gallium(III) phosphide (GaP), cadmium-oxygen pair (CdGa–OP), charge -1, spin 1/2, about C3v symmetry, nucleus: O with 3 Ga at 2.05 Å and 1 Cd at 2.43 Å, part of the defect, 2.05 Å from the atom with the most spin / hybrid DFT (HSE06) (remark: this charge is never the stable one; probably depends on the cell's size) / principal ¹⁷O hyperfine value (smallest in size): -412 MHz / principal ¹⁷O hyperfine value (middle in size): -412 MHz / principal ¹⁷O hyperfine value (largest in size): -417 MHz / core-polarization part of the isotropic ¹⁷O hyperfine coupling: -13.7 MHz
amorphous In-Ga-Zn-O (In:Ga:Zn = 2:1:1), Zn atom (bonded to 4 O; 3.38 Å from the defect) at an O vacancy (charge 0; the missing O was bonded to 1 In and 2 Ga; nearest metals In at 1.6 Å, Ga at 1.7 Å, Ga at 2.2 Å, Zn at 3.4 Å and Zn at 3.5 Å) / DFT (r2SCAN) (remark: such values missed their lab check; a learned potential made the glass) / quadrupole coupling C_Q of ⁶⁷Zn: 24.3 MHz / field-gradient asymmetry η: 0.88
ring ligand loss from adsorbed Mo(cyclo[CCHCHCHCH]) to give Mo* and cyclo[CCHCHCHCH]* on the Si termination of Mo₅Si₃(110) / r²SCAN+rVV10//rev-vdW-DF2 (remark: the same calculation in rev-vdW-DF2 missed its lab check; a much lower path may exist; DFT didn't follow the whole path) / activation barrier from the adsorbed reactant: 2.92 eV
amorphous Ga-Zn oxide (Ga:Zn = 1:5), O atom (bonded to 1 Ga and 2 Zn; 3.53 Å from the defect) at an O vacancy holding one H (charge +1; as H on metal; the missing O was bonded to 2 Ga and 1 Zn; nearest metals Ga at 1.9 Å, Ga at 2.0 Å, Zn at 2.6 Å, Zn at 3.0 Å and Zn at 3.4 Å) / HSE06 on r²SCAN geometries (remark: such values missed their lab check; a learned potential made the glass) / quadrupole coupling C_Q of ¹⁷O: 5.81 MHz
SiH3SiH2 adsorbed on Si-terminated tetragonal MoSi2(112) precovered with 8.1 Cl per nm², 1.24 nm² cell / rev-vdW-DF2 (remark: the surface itself rearranges; the layer rearranges into a higher form than its reference, and a lower one may exist; the layer has a lower arrangement that the search missed; may include a further rebuilding of the surface) / net Bader charge on the adsorbate: 0.30 e / work function change on adsorption: -0.30 eV / highest harmonic wavenumber of the adsorbate: 2185 cm-1
heavily doped ZnSe (F-43m) with 1.56% substitution of Se by P ([P] = 3.4×10²⁰ cm⁻³), neutral dopants in a periodic supercell, undoped r2SCAN lattice parameters, without SOC / TASK on r²SCAN geometries (remark: not checked against measurements) / Fermi level below the valence band edge: 0.079 eV / Fermi level below the conduction band edge: 2.824 eV
a-InZnO (In:Zn = 1:3), O atom (bonded to 3 Zn; to 4 Zn without the defect; 1.66 Å from the defect) at interstitial H (charge +1; as a hydroxyl; nearest metals Zn at 2.3 Å, Zn at 2.5 Å, In at 2.6 Å, In at 2.9 Å and Zn at 2.9 Å) / LAK on r²SCAN geometries (remark: such values missed their lab check; a learned potential made the glass; includes a lasting rearrangement of the glass) / quadrupole coupling C_Q of ¹⁷O: 3.53 MHz
Al₃Ni₂ (P3̄m1), beryllium diffusion via vacancies, replacing aluminum, with an aluminum-site vacancy as its partner / optB86b-vdW on r²SCAN geometries (remark: the same calculation in r2SCAN missed its lab check; an upper bound) / activation energy of diffusion at a fixed vacancy concentration: 0.92 eV
β-Si3N4(0001) with 6.0 F and 6.0 NH per nm², etch step (*N)SiF3 + H2O(g) → *NH + SiF3(OH)(g) (H2O breaking the last Si-N back bond; once the site has reacted with 2 HF), 1.50 nm² cell / r²SCAN+rVV10 / change in the cell's outward dipole (at the transition state, from the surface before the step): 0.04 e Å / change in the cell's outward dipole (after the step, with any gaseous product gone, from the surface before the step): 0.26 e Å
Be-substituted polar orthorhombic Hf₀.₅Zr₀.₅O₂ with Be on 3.12% of cation sites and 1.56% of the O sites vacant to compensate it, ε = 0% (biaxial), (111) film, Zr₁₆Hf₁₅BeO₆₃ SQS supercell, uniform P reversal along the tetragonal-mediated path / r²SCAN+rVV10 (remark: not checked against measurements; the tetragonal structure is distorted) / switching barrier: 43.6 meV per formula unit / energy of the reversed state relative to the start, with the dopants left in place: 17.4 meV per formula unit / spontaneous polarization (half the charge switched along c): 46.8 μC/cm² / spontaneous polarization (normal to the film): 27.3 μC/cm²
vitreous In₂O₃, one H2 molecule, at one cell's bottleneck, in a ring of 3 In and 3 O atoms, centred 1.81 Å from the nearest atom of the undisturbed glass, closest contact H to O 1.71 Å, at the transition state / r²SCAN+rVV10 (remark: a learned potential made the glass; for the intact gas, which may also react with the glass; the barrier is only a lower bound for its path) / Bader charge of the molecule: 0.01 e / bond length in the molecule: 0.783 Å / largest displacement of an atom of the glass: 0.27 Å / strain energy of the glass: 0.55 eV
amorphous In-Ga-Zn-O (In:Ga:Zn = 1:4:1), Ga atom (bonded to 4 O; 3.32 Å from the defect) at interstitial H (charge -1; as a hydroxyl; nearest metals Zn at 2.7 Å, In at 2.7 Å, In at 3.1 Å, Zn at 3.2 Å and Ga at 3.3 Å) / HSE06 on r²SCAN geometries (remark: such values missed their lab check; a learned potential made the glass; metals trap two of the electrons, and in HSE06 such forms are almost never as stable as charge +1) / quadrupole coupling C_Q of ⁷¹Ga: 23.4 MHz
out-diffusion of C at the ferromagnetically ordered Ni(111) surface, θ_C = 2.1 nm⁻², IS: lowest subsurface minimum at depth ≤ 2.15 Å, FS: lowest on-surface minimum / rev-vdW-DF2 + harmonic transition-state theory (remark: this method missed its lab check) / log10 of the rate constant in s⁻¹ (200 °C): -0.8 / log10 of the rate constant in s⁻¹ (300 °C): 1.6 / log10 of the rate constant in s⁻¹ (400 °C): 3.3
AlN(0001̄) covered with H, reaction InCH3(g) + H* → InH(CH3)* (insertion in a surface bond) at a surface N atom, three-quarter H coverage of the outermost atoms, 1.00 nm² cell / r²SCAN+rVV10 / zero-point correction to the activation barrier (from the adsorbed state): -0.16 eV / zero-point correction to the transition-state energy (relative to the separated reactants): -0.11 eV / zero-point correction to the adsorption energy before reaction: 0.05 eV / zero-point correction to the reaction energy (from the separated reactants to the product): -0.05 eV
the gas-phase dissociative ionization e⁻ + LaCl3(thf) → LaCl3 + THF⁺ + 2 e⁻, thf: tetrahydrofuran / PBE0-D3(BJ)//ωB97X-D3(BJ) (remark: not checked against measurements) / thermochemical threshold energy at 0 K: 10.38 eV
amorphous-phase Ga₂O₃, hydroxyl's O at interstitial H (charge -1; with two electrons trapped on metals) / r²SCAN ΔSCF (remark: a learned potential made the glass; without the cell's charged background, about 0.2 eV higher per unit of positive charge; some sites may ionize in a larger cell; most sites include a lasting rearrangement of the glass) / core-level O 1s binding-energy shift (relative to its element's mean in the defect-free film, mean over 34 sites): 0.72 eV / core-level O 1s binding-energy shift (relative to its element's mean in the defect-free film, lowest of 34 sites): -0.17 eV / core-level O 1s binding-energy shift (relative to its element's mean in the defect-free film, highest of 34 sites): 1.93 eV / core-level O 1s binding-energy shift (relative to its element's mean in the defect-free film, mean over the 29 sites where it's bonded to 2 Ga): 0.78 eV / core-level O 1s binding-energy shift (relative to its element's mean in the defect-free film, mean over the 3 sites where it's bonded to 3 Ga): 0.54 eV
hydroxylated hexagonal La2O3(0001), with 10.0 OH per nm², Ti atom (in C4H12N2Ti; bonded to 2 N, and to 2 O of the surface) of the adsorbed product of the step O-H* + O-Ti(NMe2)3* → (O)2Ti(NMe2)2* + HNMe2 (earlier: Ti(NMe2)4 binds at O-H and loses NMe2 as HNMe2), coverage 0.83 per nm² / HSE06 ΔSCF on r²SCAN+rVV10 geometries (remark: not checked against measurements; one of several forms of this termination; the surface is metastable, as it has a lower form; the product may have lower forms; a little less sure, as it converged slowly; less sure for a transition metal in a compound) / core-level Ti 2p3/2 binding-energy shift (relative to Ti bonded to 4 N in gaseous Ti(NMe2)4): -0.93 eV
palladium (Pd) (Fm3̄m), one iodine atom captured by a single vacancy, equilibrated vacancies, P_HI = P_H₂ = 1 bar, provided no compound phase forms / RPBE on rescaled r²SCAN geometries (remark: not checked against measurements; run without spin, though r2SCAN would give the crystal moments) / log10 of the solubility in I atoms per host atom (100 °C): -16.9 / log10 of the solubility in I atoms per host atom (400 °C): -11.4 / log10 of the solubility in I atoms per host atom (800 °C): -8.8
Ir atom inserted into amorphous ZnSnO₃, cell average, taking the minimum-energy configuration from each cell / r²SCAN+rVV10 on r²SCAN geometries (remark: not checked against measurements; a learned potential made the glass; charge or spin leaves the guest in some cells; a charge between them is left out, as it didn't stay on the guest; inside a band) / transition level above valence band (+3/-1): 1.36 eV
clean Au(111) single-crystal surface, ordered monolayer of the carboxylic acid C8H8O2 (R-COOH → RCOO* + ½ H2, R = benzyl), areal density 3.92 nm⁻², 2-molecule supercell / r²SCAN+rVV10 on rev-vdW-DF2 geometries (remark: not checked against measurements; without the herringbone reconstruction) / reaction energy per molecule (from the uncoated surface and the gas, negative if favourable): -0.34 eV / work function of the uncoated surface: 5.30 eV
otherwise H-covered Ge(110), reaction GeH3* + H* → GeH2* + H2(g) (elimination from an adsorbed fragment; the group's H leaves with the other site's H) at two bonded surface atoms (Ge-GeH3 and Ge-H), 1.36 nm² cell / r²SCAN+rVV10 (remark: not checked against measurements; other bonds change too) / reverse barrier (from the adsorbed products): 0.44 eV
Si₀.₅Ge₀.₅(001)-(2×1) at the Si in-plane lattice parameter (ε = −2.0%), otherwise clean, reaction SnH3* → SnH2* + H* (decomposition of an adsorbed fragment; the group's H moves to a surface Si atom that is three or more bonds from its site, and its Sn atom bonds to a surface Si atom that is two bonds from its site) at the two atoms of one dimer (Si-SnH3 and Si-H), 2.36 nm² supercell / transition-state theory on r²SCAN+rVV10 (remark: this method missed its lab check on barriers; a state with two lone dangling bonds may have a lower, spin-polarized form; one random arrangement of the alloy) / log10 of the rate constant of crossing the barrier in s⁻¹ (400 °C): 10.3 / log10 of the rate constant of crossing the barrier in s⁻¹ (600 °C): 10.8 / log10 of the rate constant of crossing the barrier in s⁻¹ (800 °C): 11.1 / log10 of the rate constant of crossing the barrier in s⁻¹ (1000 °C): 11.3
surface dissociation step CH₃CH(CH₃)NH* + * → CH₃CH(CH₃)N* + H* on Co/Si-terminated CoSi₂(110) / rev-vdW-DF2 (remark: not checked against measurements) / reaction energy (each species adsorbed separately): 0.11 eV
wurtzite GaN with Zn on 4.17% of the cation sites and Sn on 4.17% of the cation sites, stress-free, one quasi-random Ga44Zn2Sn2N48 cell, uniform polarization reversal through the layered hexagonal structure / r²SCAN+rVV10 (remark: not checked against measurements) / switching barrier: 462.3 meV per formula unit / energy of the reversed state relative to the start, with the dopants left in place: 1.3 meV per formula unit / spontaneous polarization (half the charge switched along c): 132.7 μC/cm²
splitting of surface-bound Si₃H₈ into surface-bound SiH₃SiHSiH₃ and one hydrogen adatom on the Si termination of C54-TiSi₂(111) precovered with N(CH₃)₂ at an areal density of 3.7 nm⁻², supercell area of 1.36 nm² / rev-vdW-DF2 (remark: this method missed its lab check on clean surfaces' barriers; the layer rearranges into a higher form than its reference, and a lower one may exist; any barrier to entering the layer is left out) / energy of the transition state relative to the gas-phase reactant: 0.16 eV
amorphous Ga-Zn oxide (Ga:Zn = 5:1), O atom (of a hydroxyl; neighbours Ga at 1.83 Å (which has 4 O), Ga at 2.06 Å (5 O); H at 0.973 Å; 0.97 Å from the defect) at interstitial H (charge +1; as a hydroxyl; nearest metals Ga at 2.4 Å, Zn at 2.6 Å, Ga at 2.6 Å, Zn at 3.1 Å and Ga at 3.1 Å), 1 eV broadening, energy scale calibrated to ZnO's measured peak / r²SCAN with a full core hole (remark: not checked against measurements; a learned potential made the glass; includes a lasting rearrangement of the glass) / peak cross-section of the O K-edge absorption (1st of 3 peaks): 1.68 Mb / peak cross-section of the O K-edge absorption (2nd of 3 peaks): 0.70 Mb / peak cross-section of the O K-edge absorption (3rd of 3 peaks): 0.78 Mb
clean monoclinic HfO₂(001) slab, surface Hf atom (bonded to 6 O and H; 1.0 Å below the adsorbate-free surface's top heavy atom) beside reacted SiHMe3 (split into C3H9Si (on Hf and O) and H (on Hf)), θ = 0.95 nm⁻² / HSE06 ΔSCF on r²SCAN+rVV10 geometries (remark: its lab check passed, but had no case like this; the surface is metastable, as it has a lower form; other products may be lower; less sure for a transition metal in a compound) / core-level Hf 4f7/2 binding-energy shift (relative to the substrate's own line): -0.26 eV
product complex of the gas-phase ligand exchange Nb((CH3)3CN)(N(CH3)2)3 + Al(CH3)2Cl → Nb((CH3)3CN)(N(CH3)2)2Cl + Al(N(CH3)2)(CH3)2, singlet spin state / PW6B95-D3(BJ)//ωB97X-D3(BJ) (remark: not checked against measurements) / enthalpy at 298 K relative to the separated reactants: -199.6 kJ/mol
a-GaZnO (Ga:Zn = 2:1), O atom (bonded to 1 Ga and 2 Zn; 2.98 Å from the defect) at interstitial H (charge -1; as H on metal; nearest metals Ga at 1.6 Å, Zn at 1.8 Å, Zn at 3.0 Å, Ga at 3.4 Å and Ga at 3.4 Å) / DFT (r2SCAN) (remark: such values missed their lab check; a learned potential made the glass; usually not the lowest form at this charge) / quadrupole coupling C_Q of ¹⁷O: 5.34 MHz / field-gradient asymmetry η: 0.47
theta-aluminium oxide, vacancy-vacancy pair (VO–VO), charge -1, spin 1/2, on the O site with 3 Al at a mean 1.83 Å and the O site with 3 Al at a mean 1.79 Å, about C1 symmetry, nucleus: Al with 3 O at 1.80 to 1.91 Å, 2.97 Å from the atom with the most spin / DD-PBE0 on HSE06 geometries (remark: the isotropic part lacks core polarization) / isotropic ²⁷Al hyperfine coupling a: 169 MHz / axial ²⁷Al hyperfine coupling b (A∥ = a + 2b): 10.8 MHz
Ti_Ga point defect close to the interface of amorphous Al₂O₃ on amorphous InGa₃Zn₂O₈, a-InGa₃Zn₂O₈ side, 0.4 Å from interface 1, site with 4 O nearest neighbors / hybrid DFT (HSE06) (remark: one site in one model) / net spin moment (charge state 0): 1 μB / length of the Ti atom's shortest bond, to O (charge state 0): 1.869 Å / intrinsic atomic orbital (IAO) charge of the Ti atom (charge state 0): 1.41 e / largest Hirshfeld spin of one atom, on Ti (charge state 0): 0.88 μB
SiH₃N(CH₃)₂ adsorbed on a silicon-terminated NbSi₂(101̄2) slab precovered with 6.5 bromine atoms per nm², supercell area of 1.53 nm² / optB88-vdW//rev-vdW-DF2 (remark: the same calculation in rev-vdW-DF2 missed its lab check on clean surfaces; the surface itself rearranges) / adsorption energy (negative if bound): -0.55 eV